HSE06 (partly with r²SCAN force constants) + T-matrix and Boltzmann transport run on monoclinic zirconia, Sb_Zr, net charge +1 per defect, number density 1 x 10^20/cm^3, scattering by free charge carriers excluded (remark: the same calculation in r2SCAN missed its lab check on dopants that give free carriers; the defect's scattering is probably a little low; the host's anharmonic force constants fit less well than usual) finished: mode-averaged phonon-defect scattering rate at ν = 1.5 THz = 2.1 ns⁻¹, mode-averaged phonon-defect scattering rate at ν = 2 THz = 9.0 ns⁻¹, mode-averaged phonon-defect scattering rate at ν = 3 THz = 75 ns⁻¹, mode-averaged phonon-defect scattering rate at ν = 4 THz = 60 ns⁻¹, mode-averaged phonon-defect scattering rate at ν = 6 THz = 64 ns⁻¹, mode-averaged phonon-defect scattering rate at ν = 8 THz = 93 ns⁻¹